compound	case	method	remark	disproportionation energy U_eff for 2 D^q → D^(q+1) + D^(q−1), q = 0 [eV]
interstitial H near the interface of pseudomorphic Si0.5Ge0.5 on Si(001)	z = 7.4 Å into Si0.5Ge0.5 from interface 1, at charge +1 1 Ge and 1 Si neighbours, at charge -1 1 Si neighbours	HISS	one site in one model; the same calculation in HSE06 missed its lab check	-0.73